Compound	Symmetry	System	Method	Remark	Result
Y₆C₂NTe₃	-	(010)-oriented slab, about 11 Å thick ({11-20} on the underlying hexagonal axes)	r²SCAN	-	D(E) averaged from about 0.2 eV below to about 0.2 eV above E_F 0.384 states/eV per atom
Ti₄TaRu₃Cu₂	Cm	neutral Cu-on-Ru antisite defect (site 1 of 3), 30-atom cell, from the pure elements	HSE	doubtful: it includes the strain energy of another functional's geometry	formation energy 1.78 eV
Fe3SnGe	R-3m	-	GGA-PBEsol	-	lattice constant a 5.022 angstrom; c lattice constant 19.80 angstrom; volumetric mass density 8.269 g/cm^3; mean nearest-neighbour (NN) spacing 2.508 angstrom; minimum distance between any two atoms 2.454 angstrom
V3Ru2Ga2	R-3m	-	LDA	-	D(E) averaged from about 0.2 eV below to about 0.2 eV above E_F 0.555 states/eV per atom
Al₁₂Si	Im-3	(001) facet, 7.6 Å film	PET-OMat-S (machine-learned potential)	-	surface energy 0.84 J m-2
CsCuAs	P-1	-	HSE	-	calculated energy gap 0.00 eV
LaRhSi	P213	Ga substituting for Si, 1 in 8	r²SCAN	-	energy of substitution 0.84 eV
Ni2CuAl2	P3m1	-	r²SCAN	-	formation energy from the elements -0.34 eV atom⁻¹